First-principles data

When amorphous germanium-arsenic-selenium (25 at.% Ge, 45 at.% As and 30 at.% Se) is calculated with r2SCAN with HSE06's shift (remark: a learned potential made the glass; this method failed a lab check: Tauc gap, between like materials), the calculated E_g (Tauc) is 0.911 eV.